Calculated properties

alpha-Al2O3 [R-3c], Mg on Al's site next to Si on Al's site, charge -1, spin 1/2, about C1 symmetry, nucleus: O with 1 Si at 1.73 Å and 3 Al at 1.89 to 2.09 Å, 1.73 Å from the atom with the most spin / PBEsol on HSE06 geometries (remark: this charge is never the stable one; the sign means little, as η is near 1) / electric quadrupole interaction constant eQV_zz/h of O-17 -2.71 MHz
β-gallium sesquioxide, (Zn<sub>Ga</sub> + Si<sub>Ga</sub>) complex, charge 0, at a 4-fold site of Ga, C1 symmetry, local vibrational mode: the 4th highest of 4, mostly of atoms other than the defect's Si / r²SCAN (remark: its lab check passed, but had no case like this; may lie within the host's longitudinal optical band) / vibrational frequency in the harmonic approximation 819 cm-1
TS(CoCl<sub>2</sub> + SiH<sub>2</sub>Cl<sub>2</sub> → Co(SiHCl<sub>2</sub>)Cl + HCl, gas-phase silylation), on the quartet potential energy surface / ωB97X-D3(BJ) / imag. freq. (abs. value) 43 cm-1 / Co···Cl separation in the additional bonding contact between the reactants 2.31 Å / Mayer bond order for the additional inter-reactant Co-Cl bond 0.55 / net Hirshfeld charge on the first reactant moiety 0.04 e / sum of atomic spin populations over the first reactant 2.85
amorphous In-Ga-O with In:Ga = 1:5, O atom (bonded to 3 Ga; 3.21 Å from the defect) at an O vacancy holding one H (charge +1; as H on metal; the missing O was bonded to 1 In and 2 Ga; nearest metals Ga at 1.7 Å, In at 2.1 Å, Ga at 2.3 Å, Ga at 3.2 Å and Ga at 3.4 Å) / r²SCAN (remark: not checked against measurements; a learned potential made the glass; without the cell's charged background, about 0.2 eV higher per unit of positive charge; with the core hole its sign may differ) / O 1s BE shift (initial state only) vs. mean O BE of the defect-free film 0.04 eV / O 1s binding energy shift in the initial-state approximation, relative to the same atom without the defect 0.08 eV